First-principles data

1. Sc2GeS4 (#62): r²SCAN Ge–S nearest-neighbor distance 2.37 Å, Sc–S nearest-neighbor distance 2.50 Å
2. Ta2Te3 (#12): r2SCAN+rVV10 Ta–Te nearest-neighbor distance 2.78 Å
3. AgSnF5 (C2/c): r²SCAN Sn–F nearest-neighbor distance 1.94 Å, Ag–F nearest-neighbor distance 2.34 Å
4. gamma-palladous chloride: r2SCAN+rVV10 Pd–Cl nearest-neighbor distance 2.31 Å
5. V5O12 (#5): r2SCAN+U V–O nearest-neighbor distance 1.58 Å
6. Sr3PBr3 (#214): r2SCAN+rVV10 Sr–P nearest-neighbor distance 3.00 Å, Sr–Br nearest-neighbor distance 3.11 Å
7. aluminum orthoarsenate (#82): r²SCAN As–O nearest-neighbor distance 1.67 Å, Al–O nearest-neighbor distance 1.75 Å
8. NiSi2P3 (#44): r²SCAN Ni–P nearest-neighbor distance 2.17 Å, Si–P nearest-neighbor distance 2.25 Å
9. BaPt(SO4)2 (#12): r²SCAN S–O nearest-neighbor distance 1.44 Å, Pt–O nearest-neighbor distance 2.02 Å, Ba–O nearest-neighbor distance 2.71 Å
10. Bi2OF4 (C2/c): r2SCAN+rVV10 Bi–O nearest-neighbor distance 2.27 Å, Bi–F nearest-neighbor distance 2.30 Å
11. K3BiO4 (#2): r²SCAN Bi–O nearest-neighbor distance 2.01 Å, K–O nearest-neighbor distance 2.61 Å
12. Sr3Te4O11 (#2): r²SCAN Te–O nearest-neighbor distance 1.85 Å, Sr–O nearest-neighbor distance 2.44 Å